Calculations on the point defect O_i in Mo3Si (space group Pm-3n, no. 223) (H2O and H2 partial pressures of 1 bar each, compound formation neglected) with PBEsol on rescaled r2SCAN geometries (remark: not checked against measurements) yield a log₁₀ solubility of O (O/host atomic ratio) at 100 °C of -42.5, a log₁₀ solubility of O (O/host atomic ratio) at 400 °C of -24.4 and a log₁₀ solubility of O (O/host atomic ratio) at 800 °C of -15.8. Calculations on the point defect O_i in Ni2Si (space group Pnma, no. 62) (H2O and H2 partial pressures of 1 bar each, compound formation neglected) with RPBE on rescaled r2SCAN geometries (remark: not checked against measurements) yield a log₁₀ solubility of O (O/host atomic ratio) at 100 °C of -37.9, a log₁₀ solubility of O (O/host atomic ratio) at 400 °C of -22.0 and a log₁₀ solubility of O (O/host atomic ratio) at 800 °C of -14.5. With PBEsol on rescaled r2SCAN geometries, we obtain for the point defect O_i in TiAlN2 (space group I41/amd, no. 141) (O_N plus the kicked-out N atom, p_O2 = 1 bar, competing compounds not considered) (remark: not checked against measurements) a log₁₀ solubility of O (O/host atomic ratio) at 100 °C of -12.3, a log₁₀ solubility of O (O/host atomic ratio) at 400 °C of -9.0 and a log₁₀ solubility of O (O/host atomic ratio) at 800 °C of -7.3. Calculations on interstitial O in Pt (space group Fm-3m) (under 1 bar of O2, if no compound forms) with r2SCAN+rVV10 on rescaled r2SCAN geometries (remark: the same calculation in r2SCAN missed its lab check on heats of solution; run without spin, though r2SCAN would give the crystal moments) yield a log₁₀ solubility of O (O/host atomic ratio) at 100 °C of -24.3, a log₁₀ solubility of O (O/host atomic ratio) at 400 °C of -15.5 and a log₁₀ solubility of O (O/host atomic ratio) at 800 °C of -11.4. With RPBE on rescaled r2SCAN geometries, we obtain for the point defect O_i in HfN (space group Fm-3m, no. 225) (H2O and H2 partial pressures of 1 bar each, compound formation neglected) (remark: not checked against measurements) a log₁₀ solubility of O (O/host atomic ratio) at 100 °C of -29.7, a log₁₀ solubility of O (O/host atomic ratio) at 400 °C of -17.6 and a log₁₀ solubility of O (O/host atomic ratio) at 800 °C of -11.9. Calculations on the point defect O_i in Rh (space group Fm-3m, no. 225) (H2O and H2 partial pressures of 1 bar each, compound formation neglected) with RPBE on rescaled r2SCAN geometries (remark: the same calculation in r2SCAN missed its lab check on heats of solution) yield a log₁₀ solubility of O (O/host atomic ratio) at 100 °C of -51.2, a log₁₀ solubility of O (O/host atomic ratio) at 400 °C of -29.3 and a log₁₀ solubility of O (O/host atomic ratio) at 800 °C of -19.0. Calculations on interstitial O in CoSi (space group P213) (under 1 bar each of H2O and H2, if no compound forms) with r2SCAN (remark: not checked against measurements) yield a log₁₀ solubility of O (O/host atomic ratio) at 100 °C of -50.2, a log₁₀ solubility of O (O/host atomic ratio) at 400 °C of -28.8 and a log₁₀ solubility of O (O/host atomic ratio) at 800 °C of -18.8. With r2SCAN on rescaled RPBE geometries, we obtain for the O–vacancy complex in Co (space group Fm-3m, no. 225) (FM, with equilibrium vacancies, at 1 bar O2, compound formation neglected) (remark: not checked against measurements; this functional tends to overestimate metals' moments) a log₁₀ solubility of O (O/host atomic ratio) at 100 °C of -8.8, a log₁₀ solubility of O (O/host atomic ratio) at 400 °C of -6.5 and a log₁₀ solubility of O (O/host atomic ratio) at 800 °C of -5.4.